Simulation summary

W2MoSi6 in C222; optB88-vdW; minimum optical phonon frequency ω_min at the Γ point (imaginary modes negative): 144.9 cm⁻¹
CuInW2O8 in P2; DFT-PBEsol; computed energy band gap: 0.63 eV
PtNiGeSi in Pmc21, +1% uniaxial strain along [001]; DFT-PBEsol; cell parameter a: 3.494 Å; b lattice parameter: 5.891 Å; lattice parameter c: 5.470 Å; mass density: 10.46 g/cm3; mean nearest-neighbor separation: 2.342 Å; minimum first-shell distance around Pt: 2.360 Å
SrCuSnO4 in I4mm; MACE-MPA-0 (machine-learned potential); atomic volume: 13.0 A^3/atom
WSSe, two-dimensional crystal, -2% biaxial strain in its plane; DFT-PBEsol; mean nearest-neighbor separation: 2.431 Å; thickness t measured between outermost atomic centres: 3.293 Å; minimum first-shell distance around W: 2.392 Å; d_max from W to its first coordination shell: 2.509 Å
Ti3VSi2Ge2 in Pmmm, +0.8% biaxial strain in the (001) plane; DFT-r2SCAN; d_max from V to its first coordination shell: 2.892 Å
Sn3CuO4 in P4mm, -0.8% biaxial strain in the (100) plane; PBE+D3(BJ); lattice parameter c: 4.599 Å; mass density: 6.003 g/cm3; mean nearest-neighbor separation: 2.062 Å; minimum first-shell distance around Cu: 1.959 Å; d_max from Cu to its first coordination shell: 1.959 Å; strain perpendicular to the (100) plane: 0.169 %
ordered Sn0.8Si0.2 in R-3m; GFN1-xTB (tight binding); atomic volume: 31.4 A^3/atom
Ba2TiTaO6 in P4/mmm; DFT-PBEsol; atomic volume: 13.1 A^3/atom
TaWMo3Cu in R3m; DFT-PBEsol (remark: doubtful: it includes the strain energy of another functional's geometry); formation energy: 0.18 eV atom⁻¹
Mg4Zn3O7 in R-3m, R-3m order with 43% unlike pairs; MACE-MPA-0 (machine-learned potential); bulk modulus B0: 160 GPa
HfZrMo2N4 in P-6m2, -2% biaxial strain in the (0001) plane; DFT-PBE; DOS within ~0.4 eV of EF: 0.259 states/eV per atom; E(ε) − E(0): 16.75 meV/atom; half-trace of the in-plane stress tensor (compression negative): -12.48 GPa